Calculated properties

| Formula | Case | Method | Remark | Result |
|---|---|---|---|---|
| α-cristobalite SiO2(101) with a surface fluorine density of 4.9 nm⁻² | etch step (*O)SiF3 + CF3(g) → *O• + SiF3(CF3)(g) (CF3• breaking the last Si-O back bond, from the Si side; once the site has reacted with 2 HF), simulation box with 1.63 nm² in-plane area | transition-state theory on RPBE//r²SCAN+rVV10 | r2SCAN+rVV10 missed its lab check on barriers; a lower path may exist; semilocal DFT tends to lower or remove radicals' barriers | log10 of the rate of passage through the TS in s⁻¹ per free site from the gas-phase reactant at 1 Torr and 25 °C -38.8; log10 of the rate of passage through the TS in s⁻¹ per free site from the gas-phase reactant at 1 Torr and 250 °C -21.5; log10 of the rate of passage through the TS in s⁻¹ per free site from the gas-phase reactant at 1 Torr and 600 °C -12.0 |
| Ge(111) with a single hydrogen atom chemisorbed on each first-layer germanium atom | etch step (*Ge)SiH(OH)2 + HF(g) → *GeH + SiHF(OH)2(g) (HF breaking the last Si-Ge back bond), simulation box with 1.25 nm² in-plane area | transition-state theory on RPBE//r²SCAN+rVV10 | r2SCAN+rVV10 missed its lab check on barriers | log10 of the rate of passage through the TS in s⁻¹ per free site from the gas-phase reactant at 1 Torr and 25 °C -16.2; log10 of the rate of passage through the TS in s⁻¹ per free site from the gas-phase reactant at 1 Torr and 250 °C -8.1; log10 of the rate of passage through the TS in s⁻¹ per free site from the gas-phase reactant at 1 Torr and 600 °C -3.8; log10 of the elementary-step rate constant in s⁻¹ from the adsorbed state at T = 25 °C -8.6 |